{"compound": "Nb2Ni4Al3Ge3", "space_group": "I4/mmm", "system": "at 10 GPa", "method": "DFT-r2SCAN", "electronic DOS in a window of about ±0.4 eV centered on the Fermi energy [states/eV per atom]": 0.303}
{"compound": "Ti3AsN2", "space_group": "P63/mmc", "method": "HISS+SOC", "electronic DOS in a window of about ±0.4 eV centered on the Fermi energy [states/eV per atom]": 0.414}